First-principles data

Within r²SCAN, CaSc2Pd2 (No. 127) is found to have a calculated band gap of 0.00 eV.

Neutral F at an interstitial site in Mg6CdZnO8 (No. 12) (32-atom cell, from the pure elements) was studied in r²SCAN, where its defect formation energy equals 0.49 eV.

Sn2Pb3Se5S (No. 12) was studied in GGA-PBEsol, where its E_form equals -0.41 eV per atom.

The (100) surface plane of TiAl3N4 (No. 139) (8.2 Å film) was studied in HSE, where its DOS within ~0.2 eV of EF equals 0.224 states/eV per atom.

Ge substituting for B in NaBC (P-6m2) (1 in 12) was studied in GGA-PBEsol, where its substitution energy equals 2.48 eV.

Within r²SCAN, SrLaAu3 (No. 63) is found to have an E_form of -0.85 eV per atom.

Within GGA-PBEsol, Ca3Pd2Ga3Ge (No. 189) (remark: without LO-TO splitting) is found to have a highest phonon wavenumber at q = 0 (without LO–TO splitting) of 222 cm-1.

The (001) surface plane of Ba4TeI4 (No. 12) (10.3 Å film) was studied in BEEF-vdW, where its DOS within ~0.2 eV of EF equals 0.551 states/eV per atom.